Calculated properties

| compound | system | method | remark | result |
|---|---|---|---|---|
| a-HfO₂ with an OH site density of 6.7 sites/nm² | reaction O-H* + Hf(NMe2)4 → O-Hf(NMe2)3* + HNMe2 (Hf(NMe2)4 = tetrakis(dimethylamido)hafnium) at a full inhibitor layer of 1,2,4-triazole (bound by triazole + OH* → C2H2N3* + H2O; 4.2 per nm²), less one molecule per cell,, cell footprint 1.19 nm² | rev-vdW-DF2//r2SCAN+rVV10 | not checked against measurements; one patch of a glass that a learned potential made; the top may be a constrained point on the way into the layer | transition-state energy relative to the separated reactants -0.24 eV; Ea from the adsorbed state 0.79 eV; change in transition-state energy due to the inhibitor (inhibited − uninhibited, most favorable site on each) 1.43 eV |
| clean (110) facet of W | reaction AlEt3 → AlEt2* + Et* (AlEt3 = triethylaluminium) at a full inhibitor layer of butanethiol (bound by BuSH → C4H9S* + ½ H2; 6.1 per nm²), cell footprint 1.48 nm² | r2SCAN+rVV10 | not checked against measurements; from a constrained structure, not a true saddle | transition-state energy relative to the separated reactants 4.11 eV; Ea from the adsorbed state 4.63 eV; change in transition-state energy due to the inhibitor (inhibited − uninhibited, most favorable site on each) 6.83 eV |
| pristine TiN(100) | reaction Ru(cymene)(chd) → Ru(cymene)* + chd* (Ru(cymene)(chd) = (1,3-cyclohexadiene)(p-cymene)ruthenium) at a full inhibitor layer of acetic acid (bound by AcOH → C2H3O2* + ½ H2; 5.6 per nm²), cell footprint 1.78 nm² | optB88-vdW//r2SCAN+rVV10 | not checked against measurements; a surface atom is drawn up, over an unknown barrier; from a constrained structure, not a true saddle; its electronic state is in doubt; the inhibitors move aside, over an unknown barrier | transition-state energy relative to the separated reactants 5.73 eV; Ea from the adsorbed state 6.56 eV |
| clean (111) facet of Cu | reaction CoCp(CO)2 → Co(CO)2* + C5H5* (CoCp(CO)2 = dicarbonyl(cyclopentadienyl)cobalt) at a full inhibitor layer of butanethiol (bound by BuSH → C4H9S* + ½ H2; 6.1 per nm²), cell footprint 1.48 nm² | r2SCAN+rVV10 | not checked against measurements; a structure isn't fully relaxed; from a constrained structure, not a true saddle; the inhibitors move aside, over an unknown barrier | transition-state energy relative to the separated reactants 5.86 eV; Ea from the adsorbed state 6.23 eV; change in transition-state energy due to the inhibitor (inhibited − uninhibited, most favorable site on each) 6.60 eV |
| clean (0001) facet of Ru | reaction [C8H19O3P]* + Ru(tmm)(CO)3 → [C8H19O3P]Ru(tmm)(CO)2* + CO (Ru(tmm)(CO)3 = tricarbonyl(trimethylenemethane)ruthenium) at a full inhibitor layer of octylphosphonic acid (bound by OctPO3H2 → PC8H18O3* + ½ H2; 5.7 per nm²), cell footprint 1.57 nm² | optB88-vdW//r2SCAN+rVV10 | not checked against measurements; a structure isn't fully relaxed; an inhibitor lifts off the surface, over an unknown barrier; from a constrained structure, not a true saddle | transition-state energy relative to the separated reactants 3.60 eV; Ea from the adsorbed state 4.07 eV |
| a-SiO₂ with an OH site density of 4.1 sites/nm² | reaction Si(OH)(OtBu)3 → C12H27O4Si* + H* (by O-H scission; Si(OH)(OtBu)3 = tris(tert-butoxy)(hydroxy)silane) at a full inhibitor layer of (dimethylamino)trimethylsilane (bound by SiMe3(NMe2) + H* → SiC3H9* + C2H7N; 2.8 per nm²), less one molecule per cell,, cell footprint 1.45 nm² | ωB97M-V//r2SCAN+rVV10 | not checked against measurements; one patch of a glass that a learned potential made; the slab has a lower form | transition-state energy relative to the separated reactants 0.63 eV; Ea from the adsorbed state 1.67 eV; change in transition-state energy due to the inhibitor (inhibited − uninhibited, most favorable site on each) 0.89 eV; reaction energy before product desorption, relative to the separated reactants -1.21 eV |